Formula  Symmetry  System  Method  Remark  Result
Hf-Au compound Hf3Au5  #123  -  GGA-PBEsol  -  formation energy per atom -0.59 eV per atom
Fe-Rh compound Fe3Rh2  #123  -  LDA  -  DOS within ~0.2 eV of E_F 0.964 states/eV per atom; spin polarization near the Fermi level -50.84 %; maximum local spin moment 3.111 Bohr magnetons
barium titanium tin oxide BaTi2SnO6  #123  -  r²SCAN  -  theoretical direct band gap 1.804 eV
Sc4Ni6SiGe  #164  -  WC  -  DOS within ~0.4 eV of E_F 0.627 states/eV per atom
CO2-III  Cmce  at 6 GPa  rVV10  -  conduction-band effective mass 1.21 m0
Mn-Al compound MnAl2  #123  on the lattice of MnGa2  optPBE-vdW  -  DOS within ~0.2 eV of E_F 0.538 states/eV per atom; average band velocity magnitude at E_F 3.899 10⁵ m/s; spin polarization near the Fermi level -7.97 %; Voigt–Reuss–Hill shear modulus 70.15 GPa; VRH-averaged elastic modulus E 169.1 GPa; elastic constant C11 217.7 GPa
Mg-Pd-Au compound MgPdAu6  #139  -2.4% biaxial strain in the (001) plane  TPSS  -  reflectance R at λ = 589 nm 63.13 %; 589 nm refractive index 1.703; extinction coefficient at 589 nm 3.343; 193 nm refractive index 1.454; extinction coefficient at 193 nm 1.514
francium nickel hydride Fr2NiH4  #139  on the lattice of Fr2PtH4  GGA-PBEsol  -  Voigt–Reuss–Hill shear modulus 4.54 GPa; VRH-averaged elastic modulus E 11.86 GPa; elastic constant C11 13.38 GPa; elastic constant C12 8.21 GPa; elastic constant C13 6.49 GPa
SrCaMg2Zn2Ge4  #21  -  GGA-PBEsol  doubtful  DOS within ~0.2 eV of E_F 0.352 states/eV per atom
lead copper indium sulfide PbCu3InS4  #40  -  r²SCAN  -  mean atomic volume 20.2 Å³/atom
SnH7N3O3  #14  -  rVV10  -  mean atomic volume 10.8 Å³/atom
Co-Ru-Ag-Cu compound CoRuAgCu  #25  -  GGA-PBEsol  without LO-TO splitting  maximum zone-center phonon frequency (no LO-TO splitting) 255 cm^-1